Computed values

We ran rigid-ion Morse (force field) on magnesium metasilicate post-perovskite in Cmcm, no. 63 (-3% (001) biaxial strain) and found that its ΔE vs. the undeformed cell is 21.46 meV atom⁻¹ and its mean biaxial stress (tension positive) is -14.00 GPa.
When rock salt yttrium mononitride (+1% axial strain in the [001] direction) is calculated with r2SCAN, the ΔE vs. the undeformed cell is 1.321 meV atom⁻¹ and the uniaxial stress σ (positive in tension) is 2.831 GPa.
We ran PET-OMat-S (machine-learned potential) on SmAgPb in P6₃mc, no. 186 (shear strain of +2.25% between the [11̄00] and [0001] directions) and found that its ΔE vs. the undeformed cell is 1.672 meV atom⁻¹ and its tangential stress is 0.903 GPa.
When B20 chromium monogermanide (uniaxially strained by +1.5% along [111], zero transverse strain) is calculated with r2SCAN (remark: doubtful), the ΔE vs. the undeformed cell is 1.980 meV atom⁻¹ and the uniaxial stress σ (positive in tension) is 3.440 GPa.
We ran r2SCAN on C49 zirconium disilicide (+0.75% axial strain in the [100] direction) and found that its ΔE vs. the undeformed cell is 0.611 meV atom⁻¹ and its uniaxial stress σ (positive in tension) is 1.551 GPa.
When ilmenite zinc tin trioxide (-1% axial strain in the [0001] direction) is calculated with CHGNet 0.3.0 (machine-learned potential), the ΔE vs. the undeformed cell is 0.346 meV atom⁻¹ and the uniaxial stress σ (positive in tension) is -0.934 GPa.
When B1 sodium fluoride (+1.6% (001) biaxial strain) is calculated with SevenNet-l3i5 (machine-learned potential), the ΔE vs. the undeformed cell is 1.831 meV atom⁻¹ and the mean biaxial stress (tension positive) is 1.357 GPa.
When orthorhombic potassium metaaluminate (-0.8% (001) biaxial strain) is calculated with PBEsol, the ΔE vs. the undeformed cell is 0.558 meV atom⁻¹ and the mean biaxial stress (tension positive) is -0.791 GPa.
When Pd4Ag5 in Immm (-3% biaxial strain in the (100) plane) is calculated with EAM (force field), the ΔE vs. the undeformed cell is 18.30 meV atom⁻¹ and the mean biaxial stress (tension positive) is -6.178 GPa.
When Cd5MgSe4Te2 in P3m1 (-0.8% uniaxial strain along [11-20]) is calculated with PBEsol, the ΔE vs. the undeformed cell is 0.295 meV atom⁻¹ and the uniaxial stress σ (positive in tension) is -0.329 GPa.
We ran SevenNet-0 (machine-learned potential) on PdInF6 in P-1 (-1.2% uniaxial strain along [100]) and found that its ΔE vs. the undeformed cell is 0.135 meV atom⁻¹ and its uniaxial stress σ (positive in tension) is -0.255 GPa.
When alpha-N in Pa-3 (-3.6% uniaxial strain along [110], other dimensions held) is calculated with r2SCAN+D3(BJ), the ΔE vs. the undeformed cell is 2.722 meV atom⁻¹ and the uniaxial stress σ (positive in tension) is -0.254 GPa.